First-principles data

TiSi2C3 (P3m1), +1.5% biaxial strain in the (0001) plane, other dimensions held | PBEsol | energy relative to the unstrained structure: 7.103 meV/atom | average of the two in-plane principal stresses (tension taken as positive): 7.065 GPa
cubic boron arsenide, +2.25% biaxial strain in the (001) plane | PBE | energy relative to the unstrained structure: 12.47 meV/atom | average of the two in-plane principal stresses (tension taken as positive): 6.112 GPa
InAlP₂ (indium aluminum phosphide) (P3m1), -1.6% biaxial strain in the (0001) plane | GFN1-xTB (tight binding) | energy relative to the unstrained structure: 5.418 meV/atom | average of the two in-plane principal stresses (tension taken as positive): -2.330 GPa
cubic barium fluoride, -3% biaxial strain in the (111) plane | WC | energy relative to the unstrained structure: 11.72 meV/atom | average of the two in-plane principal stresses (tension taken as positive): -3.285 GPa
strontium nitride hydride (R3̄m), +2.4% uniaxial strain along [11-20], other dimensions held | PBEsol | energy relative to the unstrained structure: 3.452 meV/atom | applied uniaxial stress (σ > 0 for tension): 2.448 GPa
alpha-germanium monotelluride, +2% biaxial strain in the (0001) plane, other dimensions held | PET-OMAD-S (machine-learned potential) | energy relative to the unstrained structure: 6.993 meV/atom | average of the two in-plane principal stresses (tension taken as positive): 2.017 GPa
rock salt strontium selenide, -3% biaxial strain in the (001) plane | WC | energy relative to the unstrained structure: 22.13 meV/atom | average of the two in-plane principal stresses (tension taken as positive): -4.338 GPa
B3 aluminium phosphide, -2% biaxial strain in the (001) plane | MACE-MPA-0 (machine-learned potential) | energy relative to the unstrained structure: 6.210 meV/atom | average of the two in-plane principal stresses (tension taken as positive): -2.460 GPa
GaBPSb (P3m1), -3% uniaxial strain along [0001] | AM05 | energy relative to the unstrained structure: 12.73 meV/atom | applied uniaxial stress (σ > 0 for tension): -7.212 GPa
ScInN₂ (scandium indium nitride) (R3m), -1.6% biaxial strain in the (0001) plane | MACE-MPA-0+D3(BJ) (machine-learned potential) | energy relative to the unstrained structure: 6.014 meV/atom | average of the two in-plane principal stresses (tension taken as positive): -4.067 GPa
ZrPtGe (F-43m), +2% biaxial strain in the (111) plane | MACE-MPA-0 (machine-learned potential) | energy relative to the unstrained structure: 13.00 meV/atom | average of the two in-plane principal stresses (tension taken as positive): 5.121 GPa
gallium(III) arsenide, +3% biaxial strain in the (111) plane, other dimensions held | PBEsol | energy relative to the unstrained structure: 20.55 meV/atom | average of the two in-plane principal stresses (tension taken as positive): 4.454 GPa
BN (Fmm2), +3% biaxial strain in the (010) plane | GFN1-xTB (tight binding) | energy relative to the unstrained structure: 51.18 meV/atom | average of the two in-plane principal stresses (tension taken as positive): 27.55 GPa
rock-salt NaBr (Fm-3m), +2% uniaxial strain along [001], other dimensions held | MACE-MPA-0 (machine-learned potential) | energy relative to the unstrained structure: 1.172 meV/atom | applied uniaxial stress (σ > 0 for tension): 0.647 GPa
MgHgS₂ (magnesium mercury sulfide) (P4̄m2), -2% biaxial strain in the (001) plane | PET-OMat-S (machine-learned potential) | energy relative to the unstrained structure: 3.134 meV/atom | average of the two in-plane principal stresses (tension taken as positive): -1.026 GPa
NaNCO (R3m), +0.75% biaxial strain in the (0001) plane | MACE-MPA-0 (machine-learned potential) | energy relative to the unstrained structure: 0.209 meV/atom | average of the two in-plane principal stresses (tension taken as positive): 0.290 GPa
lithium zirconium nitride (P3̄m1), +2% uniaxial strain along [11-20], other dimensions held | PET-OMat-S (machine-learned potential) | energy relative to the unstrained structure: 4.346 meV/atom | applied uniaxial stress (σ > 0 for tension): 6.645 GPa
aluminum nitride, +2.4% biaxial strain in the (0001) plane, other dimensions held | MEAM (force field) | energy relative to the unstrained structure: 18.69 meV/atom | average of the two in-plane principal stresses (tension taken as positive): 11.19 GPa
rock salt magnesium sulphide (Fm3̄m), +1.5% uniaxial strain along [110] | SevenNet-0 (machine-learned potential) | energy relative to the unstrained structure: 1.134 meV/atom | applied uniaxial stress (σ > 0 for tension): 1.354 GPa
rhombohedral perovskite potassium niobium oxide, +1% uniaxial strain along [0001] | PBEsol | energy relative to the unstrained structure: 0.711 meV/atom | applied uniaxial stress (σ > 0 for tension): 2.027 GPa
MoSi2-type Ti₂Pd (I4/mmm), +1.5% biaxial strain in the (001) plane, other dimensions held | MEAM (force field) (remark: doubtful: it relaxed to a cell whose proportions differ from the given one's by over 8%) | energy relative to the unstrained structure: 6.504 meV/atom | average of the two in-plane principal stresses (tension taken as positive): 4.171 GPa
ScAlN₂ (scandium aluminum nitride) (P3m1), +2.4% biaxial strain in the (0001) plane | PW91 | energy relative to the unstrained structure: 8.935 meV/atom | average of the two in-plane principal stresses (tension taken as positive): 4.339 GPa
carbon (Fd3̄m), -2% biaxial strain in the (001) plane | PBE+D3(BJ) | energy relative to the unstrained structure: 16.63 meV/atom | average of the two in-plane principal stresses (tension taken as positive): -24.39 GPa
Al₂PAs (P3m1), +2.4% biaxial strain in the (11-20) plane, other dimensions held | PET-OMat-S+D3(BJ) (machine-learned potential) | energy relative to the unstrained structure: 14.20 meV/atom | average of the two in-plane principal stresses (tension taken as positive): 4.231 GPa